Computed values

| Formula | Symmetry | System | Method | Specific surface energy [J/m2] |
|---|---|---|---|---|
| tetragonal Ge<sub>3</sub>C | P-4m2, No. 115 | (100) slab, 5.4 Å film | PET-OMat-S (machine-learned potential) | 0.80 |